First-principles data

formula & method & remark & result \\
\hline
one Mo atom on free-standing monolayer 1H-MoS2 with two neighbouring empty S columns & HSE06+rVV10 on r2SCAN+rVV10 geometries & not checked against measurements; a trap on the path costs more to leave; leaving the opening costs more & barrier to pass through the sheet from where it lands 1.31 eV \\
one H atom on free-standing monolayer h-BN with a single B vacancy whose 3 rim atoms are replaced by O & RPBE-D3(0) on r2SCAN+rVV10 geometries & r2SCAN+rVV10 missed the one such barrier measured; the atom probably desorbs more easily than it passes; partly strain, at r2SCAN+rVV10's lattice constant & barrier to pass through the sheet from where it lands 1.09 eV \\
Cs adatom on a free-standing 1H-MoSe$_2$ monolayer with two neighbouring V_Se2 column vacancies, top and bottom Se missing in each & RPBE on r2SCAN+rVV10 geometries & not checked against measurements & barrier to pass through the sheet from where it lands 3.51 eV \\
one Cr adatom on 4% biaxially tensile-strained free-standing monolayer 1H-MoS$_2$ with two S vacancies, one on each face, as near as they can be & rev-vdW-DF2 on r2SCAN+rVV10 geometries & not checked against measurements; assumes that the spin changes freely & barrier to pass through the sheet from where it lands 1.45 eV \\
one Y atom on free-standing monolayer 1H-MoTe2 with O in place of one Te of the upper face & HSE06+rVV10 on r2SCAN+rVV10 geometries & not checked against measurements; a trap on the path costs more to leave; from below, a trap on the path costs more to leave; assumes that the spin changes freely & barrier to pass through the sheet from where it lands (from above) 2.77 eV; barrier to pass through the sheet from where it lands (from below) 0.58 eV \\
one V atom on substrate-free monolayer 1H-MoSe$_2$ with one vacant Mo site & RPBE on r2SCAN+rVV10 geometries & not checked against measurements; a trap on the path costs more to leave; leaving the opening costs more & barrier to pass through the sheet from where it lands 0.02 eV \\
one Nb atom on free-standing monolayer 1T-PtS2 with two S vacancies, one in each face and as close as they can be & r2SCAN+rVV10 & not checked against measurements; may not be converged; the empty opening is metastable; a trap on the path costs more to leave & barrier to pass through the sheet from where it lands 0.69 eV \\
Ca adatom on free-standing 1H-WS$_2$ monolayer with a WS_6 vacancy, one W removed with all six nearest S & rev-vdW-DF2 on r2SCAN+rVV10 geometries & not checked against measurements; the empty opening is metastable; leaving the opening costs more & barrier to pass through the sheet from where it lands 0.59 eV \\
one lead atom on an unsupported 1T-phase PtS$_2$ monolayer with one sulfur vacancy on the upper side & r2SCAN+rVV10 & not checked against measurements; may not be converged; assumes that the spin changes freely & barrier to pass through the sheet from where it lands (from above) 2.91 eV; barrier to pass through the sheet from where it lands (from below) 2.27 eV \\
one Ag atom on free-standing pristine monolayer 1H-WSe$_2$, at 4% biaxial tension & r2SCAN+rVV10 & not checked against measurements & barrier to pass through the sheet from where it lands 2.33 eV \\
one Sc atom on free-standing monolayer 1H-WSe2 with O in place of one Se of the upper face & r2SCAN+rVV10 & not checked against measurements & barrier to pass through the sheet from where it lands (from above) 2.98 eV; barrier to pass through the sheet from where it lands (from below) 1.47 eV \\